Calculated properties

r2SCAN with spin–orbit coupling gives monoclinic NaBaCuO2 [P2/c, #13] a VB spin splitting of 0.00 meV, a linear-in-k valence-band spin-splitting parameter of 0.00 eV Å, a spin splitting of the conduction band of 0.00 meV and a spin-splitting strength α in the conduction band of 0.00 eV Å.
r2SCAN with spin–orbit coupling predicts that monoclinic Tl2HfBr4F2 [C2/m, #12] has a VB spin splitting of 0.00 meV, a linear-in-k valence-band spin-splitting parameter of 0.00 eV Å, a spin splitting of the conduction band of 0.00 meV and a spin-splitting strength α in the conduction band of 0.00 eV Å.
r2SCAN with spin–orbit coupling predicts that K4Nb8SiO18(PO4)4 [P-4m2] has a VB spin splitting of 0.00 meV, a spin splitting of the conduction band of 0.00 meV and a spin-splitting strength α in the conduction band of 0.08 eV Å.
r2SCAN with spin–orbit coupling predicts that monoclinic RbKNaH3 [P21/m, #11] has a VB spin splitting of 0.00 meV, a linear-in-k valence-band spin-splitting parameter of 0.00 eV Å, a spin splitting of the conduction band of 0.00 meV and a spin-splitting strength α in the conduction band of 0.00 eV Å.
r2SCAN with spin–orbit coupling predicts that C8H16Cl2N4O2 [P21] has a VB spin splitting of 1 meV and a spin splitting of the conduction band of 0.00 meV.
r2SCAN with spin–orbit coupling gives PdSeICl [P-1] a VB spin splitting of 0.00 meV, a linear-in-k valence-band spin-splitting parameter of 0.00 eV Å, a spin splitting of the conduction band of 0.00 meV and a spin-splitting strength α in the conduction band of 0.00 eV Å.
r2SCAN with spin–orbit coupling predicts that BaSrSn [Pnma] has a VB spin splitting of 0.00 meV, a linear-in-k valence-band spin-splitting parameter of 0.00 eV Å, a spin splitting of the conduction band of 0.00 meV and a spin-splitting strength α in the conduction band of 0.00 eV Å.
r2SCAN with spin–orbit coupling predicts that triclinic C13H15N3O8 [P-1, #2] has a VB spin splitting of 0.00 meV, a linear-in-k valence-band spin-splitting parameter of 0.00 eV Å, a spin splitting of the conduction band of 0.00 meV and a spin-splitting strength α in the conduction band of 0.00 eV Å.